Simulation summary

We ran scalar-relativistic r²SCAN on an isolated pair of neutral N and I atoms (lowest electronic state found) and found that its HOMO energy at 0.2 Å is -6.77 eV, its HOMO energy at 0.25 Å is -6.76 eV, its HOMO energy at 0.3 Å is -5.95 eV, its HOMO energy at 0.35 Å is -4.09 eV, its HOMO energy at 0.4 Å is -3.67 eV and its HOMO energy at 0.45 Å is -3.52 eV.

When gaseous HCS (name: thioformyl radical) is calculated with ωB97X-D3(BJ), the Hirshfeld charge of the carbon atom is -0.10 e, the Hirshfeld charge of the sulfur atom is 0.01 e, the Hirshfeld charge of the hydrogen atom is 0.08 e, the Hirshfeld spin population ρ_spin(C) is 0.56, the Hirshfeld spin population ρ_spin(S) is 0.37 and the Hirshfeld spin population ρ_spin(H) is 0.07.